According to DFT (PBEsol), a sheet of InGaS2 (on the lattice of InGaSe2) (remark: doubtful) has an electron affinity of 4.85 eV.

At the DFT (PBEsol) level, a 2D form of BiSbTe$_{3}$ shows an electron affinity of 4.39 eV.

According to DFT (PBEsol), a 2D form of ordered PbS$_{0.5}$Se$_{0.5}$ (-2% uniaxial strain in its plane, at right angles to a shortest lattice vector) (remark: doubtful) has an electron affinity of 3.18 eV.

According to HSE06@PBE, a 2D form of GaTe (-1% biaxial strain in its plane) has an electron affinity of 3.48 eV.

At the HSE06@PBE level, a sheet of WMoTe4 (+1.2% biaxial strain in its plane) shows an electron affinity of 3.50 eV.

At the DFT (PBE) level, a sheet of SnSe2 (+6% biaxial strain in its plane) shows an electron affinity of 5.72 eV.

According to r2SCAN meta-GGA, a 2D form of HfSTe has an electron affinity of 4.61 eV.

At the DFT (PBE) level, a 2D form of ordered W$_{0.5}$Mo$_{0.5}$Se$_{2}$ (+1.5% uniaxial strain along a shortest lattice vector) shows an electron affinity of 3.82 eV.

According to HSE06 hybrid DFT, a sheet of Bi3SbTe6 (-1.2% biaxial strain in its plane) has an electron affinity of 4.01 eV.

According to MS2, a 2D form of HfSnS$_{2}$Se$_{2}$ (+2% uniaxial strain in its plane, at right angles to a shortest lattice vector, other dimensions held) (remark: doubtful) has an electron affinity of 6.17 eV.

According to r2SCAN meta-GGA, a sheet of InBr3 has an electron affinity of 4.12 eV.

At the WC level, a 2D form of GeSb$_{2}$Se$_{2}$Te$_{2}$ (+2.25% uniaxial strain along a shortest lattice vector) (remark: doubtful: the k-points may have missed a band edge, or a crossing of bands) shows an electron affinity of 5.32 eV.

At the DFT (PBEsol) level, a sheet of ZrSSe (remark: doubtful) shows an electron affinity of 5.20 eV.

At the DFT-LDA level, a 2D form of ordered InTe$_{0.25}$Se$_{0.25}$S$_{0.5}$ (remark: doubtful) shows an electron affinity of 5.04 eV.

At the DFT (PBE) level, a 2D form of ordered HfS$_{1.5}$Se$_{0.5}$ shows an electron affinity of 5.18 eV.

According to HSE06 hybrid DFT, a 2D form of GeI$_{2}$ has an electron affinity of 3.69 eV.

At the rev-vdW-DF2 level, a 2D form of ordered W$_{0.5}$Mo$_{0.5}$O$_{3}$ (+1% uniaxial strain along a shortest lattice vector) (remark: doubtful) shows an electron affinity of 7.31 eV.

At the PBE+D2 level, a 2D form of Sb$_{2}$STe$_{2}$ (+0.75% biaxial strain in its plane) (remark: doubtful) shows an electron affinity of 4.93 eV.

At the HSE06@PBE level, a 2D form of ordered MoS$_{0.5}$Se$_{1.5}$ (+3.2% uniaxial strain along a shortest lattice vector, other dimensions held) (remark: doubtful) shows an electron affinity of 3.49 eV.

According to DFT (PBE), a 2D form of Bi$_{2}$Se$_{2}$Te (+0.75% biaxial strain in its plane) has an electron affinity of 4.97 eV.

At the PBE0@PBE level, a 2D form of GaN shows an electron affinity of 2.42 eV.

According to LAK, a 2D form of Sb$_{2}$Ge$_{3}$O$_{9}$ (+1.5% uniaxial strain in its plane, at right angles to a shortest lattice vector, other dimensions held) has an electron affinity of 1.86 eV.

According to PBE0@PBE, a 2D form of ordered Hf$_{0.5}$Zr$_{0.5}$SSe has an electron affinity of 4.47 eV.

According to DFT (PBEsol), a 2D form of ordered MgI$_{0.5}$Br$_{1.5}$ (remark: doubtful) has an electron affinity of 3.21 eV.

At the HSE03 level, a 2D form of GeSb$_{2}$Te$_{4}$ (remark: doubtful) shows an electron affinity of 4.04 eV.

At the DFT (PBEsol) level, a 2D form of SnO (+3% biaxial strain in its plane) shows an electron affinity of 2.76 eV.

At the r2SCAN meta-GGA level, a 2D form of ordered WS$_{0.5}$Se$_{1.5}$ (+0.8% uniaxial strain in its plane, at right angles to a shortest lattice vector) (remark: doubtful) shows an electron affinity of 3.96 eV.

According to HSE06@PBE, a 2D form of Bi$_{3}$SbS$_{3}$Te$_{3}$ (remark: doubtful) has an electron affinity of 4.71 eV.

At the DFT (PBE) level, a 2D form of ZrPtS$_{2}$Se$_{2}$ (remark: doubtful) shows an electron affinity of 4.90 eV.

At the DFT (PBE) level, a 2D form of ordered PtS$_{1.5}$Se$_{0.5}$ (remark: doubtful) shows an electron affinity of 4.38 eV.

At the DFT (PBE) level, a 2D form of Sb$_{2}$O$_{3}$ shows an electron affinity of 2.15 eV.

At the HSE06@PBE level, a sheet of InS shows an electron affinity of 4.45 eV.